First-principles data

## Rb3TaSe2Po2 (110) [#42], t_film = 8.5 Å
HSE results
computed band gap: 2.40 eV

## Ga4NAs2Sb [#121]
GGA-PBEsol results
lowest optical phonon at the zone centre (negative if imaginary): 74.67 cm⁻¹

## marcasite-type RuN2 (001), t_film = 5.3 Å
optPBE-vdW results
work function: 4.12 eV

## BaAu3Ge, (100) thin film, around 12 Å in thickness, indices relative to the ordered structure's axes
GGA-PBEsol results
computed band gap: 0.00 eV

## AlPTe2Se2 [#1]
SCAN results
remark: doubtful
hole mass (harmonic mean over directions): 0.721 m_e

## inverse Heusler Fe2NiGa
r²SCAN results
density of states within about 0.4 eV of the Fermi level: 0.560 states/eV per atom
spin polarisation near the Fermi level: -34.37 %
largest spin moment on one atom: 2.871 μB

## rhombohedral KNbO3, Sn incorporated on the Nb sublattice (Sn_Nb), substitution level 1/7
GGA-PBEsol results
net spin moment of the cell: 0.959 μB
largest spin moment on one atom: 0.068 μB

## BeNaAgSiSe4 [I-4]
GGA-PBEsol results
mean electronic relative permittivity: 6.941
long-wavelength refractive index (mean over directions): 2.635

## AgCuZn2 (100) [#119], t_film = 5.6 Å
GGA-PBEsol results
density of states within about 0.2 eV of the Fermi level: 0.291 states/eV per atom

## KLaTi2O6 [#44], Ba incorporated on the La sublattice (Ba_La), substitution level 1/4
r2SCAN+D3(BJ) results
remark: doubtful: the moment doesn't fit the electron count, so bands are partly filled on this k-mesh
net spin moment of the cell: 0.666 μB
largest spin moment on one atom: 0.045 μB

## Fe4Co6NiPd5 [#2]
GGA-PBEsol results
mean distance from Pd to its 12 nearest neighbours: 2.590 Å

## Mg12In3Bi [P4/mmm], Zn substituting for Mg (site 1 of 5), 1 in 24
r²SCAN results
lattice constant a: 4.469 Å
lattice constant c: 17.91 Å
mean distance from the doped site to its 12 nearest neighbours: 3.095 Å
change in volume per atom: -1.069 %

## WMoSeTe3, neutral Te vacancy defect (Vac_Te) (site 1 of 3) in a sheet, supercell of 36 atoms
rMS-RPBEl results
remark: doubtful
electron affinity: 4.04 eV

## Ta2Nb3V2N7 [P3m1], Cl substituting for N (site 4 of 7), 4.76% Cl
HSE results
computed gap between filled and empty levels: 0.000 eV
net spin moment of the cell: 0.000 μB

## W4Sn2TeS7Se4 [#1], widely separated impurity pair
r2SCAN+SOC results
remark: doubtful: it includes the strain energy of another functional's geometry
interaction energy of the pair (negative for attraction): 0.245 eV

## SiSbTe3 [#148]
PET-MAD-S 1.6 (machine-learned potential) results
remark: doubtful: it includes the strain energy of another functional's geometry
formation energy: -0.18 eV per atom

## Hg2SiS4 [I-42m], (100) surface, 8.7 Å film
HSE results
electron affinity: 4.05 eV

## Hf6Sb2As [#189]
r²SCAN results
formation energy: -0.62 eV per atom

## Mg4Y3Cu2 [#12]
HSE results
remark: doubtful: it includes the strain energy of another functional's geometry
formation energy: -0.10 eV per atom

## CoWP2 [P63/mmc], (11-20) surface, 8.2 Å film
PET-OMat-S (machine-learned potential) results
surface energy: 1.98 J/m²

## YFe2Ge2 (100) [#139], t_film = 7.9 Å
HISS results
remark: doubtful: it includes the strain energy of another functional's geometry
surface energy: 0.35 J/m²

## NbRu2RhAl2 [P4mm]
HSE results
density of states within about 0.4 eV of the Fermi level: 0.326 states/eV per atom

## CuFeSb, (100) thin film, ~8 Å thick
HSE results
remark: doubtful
work function: 4.47 eV

## Sr2MnFeO6 [#123], neutral B interstitial (B_i), supercell of 40 atoms
r²SCAN results
largest shift of a host atom: 0.684 Å